Calculated properties

When an ordered monolayer of the alcohol C12H26O (R-OH → RO* + ½ H2, R = dodecyl) on clean iridium (111) surface (coverage 3.93 molecules nm⁻², 1 per surface cell) is calculated with optB88-vdW on rev-vdW-DF2 geometries (remark: not checked against measurements; noisy by about 0.05 eV), the work function of the bare surface is 5.76 eV.